First-principles data

Compound, Symmetry, Theory, Spectral reflectance R(λ) at 450 nm [%], Spectral reflectance R(λ) at 550 nm [%], Spectral reflectance R(λ) at 633 nm [%], Spectral reflectance R(λ) at 650 nm [%]
Sr2AgAu, P21/m, r2SCAN, 46, 52, 55, 55
La2CoGa, #63, r2SCAN, 55, 56, 57, 58
LaRu2SiC, #63, r2SCAN, 48, 47, 50, 51
Sc4Ru3Sn, #166, r2SCAN, 42, 42, 49, 51
Sc2Mg2Ni3, R-3m, r2SCAN, 43, 52, 58, 60
Y2ScAl2, #127, r2SCAN, 47, 44, 52, 55
YPdIn4, #63, r2SCAN, 63, 66, 65, 64
ZrCoAl, #62, r2SCAN, 54, 57, 59, 59
ScTaRu, I4/mmm, r2SCAN, 54, 51, 55, 55
LaMgIn4O8, #160, r2SCAN, 7, 6, 4, 5
SrAgAlGe2, #119, r2SCAN, 56, 48, 45, 45
LaNiBN, P4/nmm, r2SCAN, 39, 36, 32, 29
Sc3Se4, #12, r2SCAN, 31, 25, 19, 18
cubic perovskite LiEuH3, -, r2SCAN, 14, 17, 18, 18
Pd6In2Te, #189, r2SCAN, 49, 62, 65, 64
Y2AuC, #194, r2SCAN, 58, 47, 45, 45